DFT results

MgPtAuIn in P4mm / r2SCAN meta-GGA / Re εr at 633 nm wavelength -13 / ε2 at 633 nm 18
ScTe in P6₃/mmc / r2SCAN meta-GGA / Re εr at 633 nm wavelength -1.9 / ε2 at 633 nm 3.4
Sr₃Pd₄In₂ in C2/m / r2SCAN meta-GGA / Re εr at 633 nm wavelength -5.2 / ε2 at 633 nm 8.1
Ca₄AuSn₃ in Pmm2 / r2SCAN meta-GGA / Re εr at 633 nm wavelength 3.5 / ε2 at 633 nm 13
La₆NiSn₂ in Fm-3m / r2SCAN meta-GGA / Re εr at 633 nm wavelength -3.2 / ε2 at 633 nm 16
Y₂Ga₆Al in P-3m1 / r2SCAN meta-GGA / Re εr at 633 nm wavelength -4.2 / ε2 at 633 nm 29
Mn in I4/mmm / r2SCAN meta-GGA / Re εr at 633 nm wavelength 3.5 / ε2 at 633 nm 8.1
Mg8Ag2Au in C2/m / r2SCAN meta-GGA / Re εr at 633 nm wavelength -25 / ε2 at 633 nm 21
Sc₄SnSbN₂ in P-6m2 / r2SCAN meta-GGA / Re εr at 633 nm wavelength -2.4 / ε2 at 633 nm 11
YRu₂Ga₃ in Cmcm / r2SCAN meta-GGA / Re εr at 633 nm wavelength -6.4 / ε2 at 633 nm 17
RhSnBi in F-43m / r2SCAN meta-GGA / Re εr at 633 nm wavelength -5.0 / ε2 at 633 nm 23
Mg₆In₅Al in Immm / r2SCAN meta-GGA / Re εr at 633 nm wavelength -30 / ε2 at 633 nm 36
Sn2PO4 in C2 / r2SCAN+rVV10 / Re εr at 633 nm wavelength -0.09 / ε2 at 633 nm 0.54
Ba₂Zn₃Ga₅ in Ibam / r2SCAN meta-GGA / Re εr at 633 nm wavelength -2.1 / ε2 at 633 nm 20
Eu2O2(SO4) in C2/c / r2SCAN meta-GGA / Re εr at 633 nm wavelength 3.5 / ε2 at 633 nm 1.0
Ti₃WN₄ in Pm-3m / r2SCAN meta-GGA / Re εr at 633 nm wavelength -17 / ε2 at 633 nm 4.1